DFT results

Compound; Symmetry; System; Method; Remark; Result
ZrW2MoSe8; Pmm2; -; rev-vdW-DF2; -; formation energy from the elements -0.7 eV per atom
VMo; #221; (110) face, t_film = 8.6 Å; r2SCAN+rVV10; doubtful: it includes the strain energy of another functional's geometry; γ_surf 3.2 J/m^2